We ran HSE06 hybrid DFT on rhombohedral MgAl<sub>2</sub>Se<sub>4</sub> in #166 and found that its theoretical E<sub>gap</sub> is 2.09 eV. We ran HSE06 hybrid DFT on Sc9Ti3N13 in R3 and found that its theoretical E<sub>gap</sub> is 1.45 eV. We ran DD-RSH-CAM with spin-orbit coupling on monoclinic Sr<sub>23</sub>SiO<sub>24</sub> in #8 and found that its theoretical E<sub>gap</sub> is 3.27 eV. We ran r2SCAN+U on MgMo2O4 in Fd-3m and found that its theoretical E<sub>gap</sub> is 3.20 eV. When Al7As3S6 in F222 is calculated with HSE06 hybrid DFT, the theoretical E<sub>gap</sub> is 2.59 eV. When tetragonal Bi<sub>10</sub>PdO<sub>9</sub>Br<sub>10</sub> in #81 is calculated with HSE06 hybrid DFT, the theoretical E<sub>gap</sub> is 1.37 eV. When orthorhombic GdGaO<sub>3</sub> in #62 is calculated with HSE06 hybrid DFT, the theoretical E<sub>gap</sub> is 5.71 eV. We ran HSE06 hybrid DFT on orthorhombic Ca<sub>3</sub>IrN in #63 and found that its theoretical E<sub>gap</sub> is 0.00 eV. When monoclinic NaCuU<sub>2</sub>V<sub>2</sub>O<sub>12</sub> in #4 is calculated with r2SCANh, the theoretical E<sub>gap</sub> is 2.28 eV. We ran DD-RSH-CAM with spin-orbit coupling on monoclinic Bi<sub>3</sub>SbS<sub>6</sub> in #11 and found that its theoretical E<sub>gap</sub> is 1.14 eV. We ran r2SCAN meta-GGA on hexagonal SrY<sub>4</sub>Si<sub>3</sub>O<sub>13</sub> in #173 and found that its theoretical E<sub>gap</sub> is 5.45 eV. When TlSmMo2O8 in Pbcn is calculated with r2SCAN+rVV10 (remark: 4f levels left out), the theoretical E<sub>gap</sub> is 3.33 eV. When rhombohedral Sr<sub>2</sub>AlSi in #160 is calculated with r2SCAN+rVV10, the theoretical E<sub>gap</sub> is 0.00 eV. We ran HSE06 hybrid DFT on triclinic Cs<sub>16</sub>K<sub>2</sub>Ti<sub>4</sub>O<sub>17</sub> in #2 and found that its theoretical E<sub>gap</sub> is 2.25 eV. We ran r2SCAN+U on rhombohedral Mg<sub>2</sub>HfTiO<sub>6</sub> in #146 and found that its theoretical E<sub>gap</sub> is 4.36 eV. We ran r2SCAN meta-GGA on tetragonal NaZrSb in #129 and found that its theoretical E<sub>gap</sub> is 0.00 eV.